Computed values

* Cs2LiCrBr6 (P-3m1), spins up-up-down: MS-PBEl total magnetic moment per atom 0.10 μ_B/atom
* SrPbHf2O6 (Imm2), -0.75% biaxial strain in the (100) plane: MACE-MPA-0 (machine-learned potential) atomic volume 14.0 Å³/atom